Calculated properties

When H segregant at the Σ11 (113)[1-10] STGB in fcc Au (one solute atom per 0.71 nm²) is calculated with r2SCAN meta-GGA (remark: not checked against measurements), the free surface segregation energy E$_{seg}$ (bulk Au interstitial reference, most stable site on either fracture surface, exothermic negative) is -0.94 eV.